Simulation summary

crystal, system, functional, remark, result
an O vacancy with added 2 H near the interface of amorphous Al2O3 on amorphous InGa3Zn2O8, 1.1 Å into the amorphous InGa3Zn2O8 from interface 1, HISS, one site in one model; a lower structure may be missing; includes a wider rearrangement of the stack; not checked against measurements, "energy required to remove 2 H as free atoms, with the charge staying at +2 5.27 eV; binding energy of 2 H relative to free atoms (positive = bound), with the Fermi level at the conduction band minimum of amorphous InGa₃Zn₂O₈ 5.27 eV"
V_O+2H near the interface of a-SiO₂ on a-InGaZnO₄ (model 2), "depth in a-InGaZnO₄ = 2.3 Å, relative to interface 1", DFT (r2SCAN), one site in one model; includes a wider rearrangement of the stack; not checked against measurements, "energy required to remove 2 H as free atoms, with the charge staying at 0 5.24 eV"